Simulation summary

- orthorhombic SrLaIr (space group Cmcm): DFT (LDA) density of states within about 0.2 eV of the Fermi level 0.658 states/eV per atom
- orthorhombic Al4GeHfO10 (space group Amm2), at 10 GPa: DFT-HSE06 theoretical band gap 6.25 eV
- Mg4ZnS4Se (space group R3m): DFT-r2SCAN hole mass (harmonic mean over directions) 0.478 m_e
- tetragonal Al4BP5 (space group I-4m2): DFT-PBEsol lowest optical phonon at the zone centre (negative if imaginary) 95.62 cm⁻¹, mean lattice thermal conductivity at 300 K 32.80 W/(m K), lattice thermal conductivity across the c axis at 300 K 35.51 W/(m K), mean lattice thermal conductivity at 300 K with a single isotope of each element 32.92 W/(m K)